* sinoite (disilicon dinitride oxide), at 4 GPa: DFT (PBEsol) calculated band gap 5.2 eV
* AgCuNiSn (space group #25): PET-OMat-S (machine-learned potential) volume per atom 15 Å^3/atom
* Sr₂Pd₂In (space group #15): MACE-MPA-0 (machine-learned potential) formation energy -0.7 eV/atom
* MnVAs₂Br₂ (space group #6), at 1 GPa: DFT (PBE) density of electronic states g(E) within roughly 0.2 eV on either side of the Fermi level 0.434 states/eV per atom, spin polarisation in the vicinity of the Fermi level -0.80 %, maximum site-projected spin moment 2.781 Bohr magnetons